First-principles data

Compound; Symmetry; Theory; Remark; Result
PuMg₄N₅; I4/m, tetragonal; r2SCAN meta-GGA; -; formation enthalpy -1.03 eV/atom
InMnCu₂Se₄; I4̄2m, tetragonal; r2SCAN meta-GGA; metallic, and in good metals electrons carry most of the heat; "bulk-to-shear modulus ratio 3.71; P-wave velocity VP 3.90 km s⁻¹; transverse speed of sound 1.74 km s⁻¹; mean acoustic wave velocity 1.96 km s⁻¹; characteristic Debye temperature Θ 204 K; minimum lattice thermal conductivity κ_min 0.50 W m-1 K-1"
La4N3; R-3m; r2SCAN+rVV10; -; DOS at the Fermi level 0.35 per eV per atom
C₂H₈NO₂P; P2₁/c, monoclinic; r2SCAN+rVV10; -; "main component Vzz of the EFG tensor at P 1.46 ×10²¹ V/m²; (Vxx − Vyy)/Vzz at the P site 0.85; main component Vzz of the EFG tensor at N 3.39 ×10²¹ V/m²; (Vxx − Vyy)/Vzz at the N site 0.14; magnitude of CQ(N) 1.67 MHz; frequency of the uppermost N NQR line 1.31 MHz"
BaCaLa2Ni; P4/mmm; r2SCAN meta-GGA; -; "main component Vzz of the EFG tensor at Ni -10.6 ×10²¹ V/m²; (Vxx − Vyy)/Vzz at the Ni site 0.00; magnitude of CQ(Ni) 41.4 MHz; frequency of the uppermost Ni NQR line 20.7 MHz"
InLu₂; P6₃/mmc, hexagonal; r2SCAN meta-GGA; -; "magnetization 0.060 T; DOS spin polarization at EF 36 %"
Sr2LaPt9; R-3m; r2SCAN meta-GGA; -; "unscreened free-electron (Drude) plasma energy 3.36 eV; minimum unscreened plasma energy over polarizations 2.67 eV; lowest plasmon excitation energy 21.51 eV; −ε1/ε2 at 633 nm 0.34; opaque-surface solar absorptance α_sol 38 %; visible light transmittance of a 10 nm film 22 %"
Sr4In2Ga; R-3m; r2SCAN meta-GGA; -; "average Bader charge of Sr 1.25 e; average Bader charge of In -1.94 e; average Bader charge of Ga -1.12 e"
Au₄MgBa₂Sb₃; P4̄m2, tetragonal; r2SCAN+rVV10; -; "Au–Sb nearest-neighbor distance 2.73 Å; Mg–Au nearest-neighbor distance 2.78 Å; Ba–Sb nearest-neighbor distance 3.56 Å"
Ga₂Cu₂TeS₃; C2, monoclinic; r2SCAN shifted to the HSE06 gap; -; "computed absorption onset energy minus bandgap 0.10 eV; direct absorption onset at α = 10 μm⁻¹ 2.84 eV; direct absorption coefficient at 589 nm 3.2 per μm; ideal solar cell efficiency η (thickness L = 0.5 μm, direct absorption) 24.4 %"
Mo₂NbTa; P4/mmm, tetragonal; r2SCAN meta-GGA; -; "main component Vzz of the EFG tensor at Ta -1.45 ×10²¹ V/m²; (Vxx − Vyy)/Vzz at the Ta site 0.00; magnitude of CQ(Ta) 111 MHz; frequency of the uppermost Ta NQR line 23.8 MHz; main component Vzz of the EFG tensor at Nb 0.58 ×10²¹ V/m²; (Vxx − Vyy)/Vzz at the Nb site 0.00"
Pd₆Ca₅P₆; Pmma, orthorhombic; r2SCAN meta-GGA; -; DOS at the Fermi level 0.34 per eV per atom